DFT results

Formula & Symmetry & System & Functional & Volume [Å³ per atom] \\
\hline
Mo$_{2}$PdSi$_{3}$ & Amm2, no. 38 & - & MS1 & 14 \\
HfRh$_{4}$Zn$_{2}$Si & P4/mmm, no. 123 & - & TM & 14 \\
Nb$_{3}$WMo$_{4}$ & P4/mmm, no. 123 & - & hybrid DFT (HSE06) & 16 \\
ScCo$_{2}$In & Fm$\bar{3}$m, no. 225 & - & DFT (PBEsol) & 14 \\
HfZrCN & Pmma, no. 51 & - & SCAN & 12 \\
HfSSe & P3m1 & at 4 GPa & HSE06+D3(BJ) & 21 \\
Sc$_{2}$Zr$_{2}$O$_{7}$ & Fd$\bar{3}$m, no. 227 & - & MACE-MPA-0 (machine-learned potential) & 12 \\
BaSrW2O8 & I-4 & - & sX-LDA & 15 \\
BaSeSO$_{6}$ & R3, no. 146 & (0001) biaxial strain, ε = +0.8% & PET-OMAD-S+D3(BJ) (machine-learned potential) & 23 \\
TiSnPtS$_{6}$ & R3, no. 146 & at a pressure of 8 GPa & rVV10 & 18 \\
ScPt$_{2}$Ga & I4/mmm, no. 139 & - & HSE12s & 16 \\
Au2Br3Cl & Pm & at 8 GPa & BEEF-vdW & 23 \\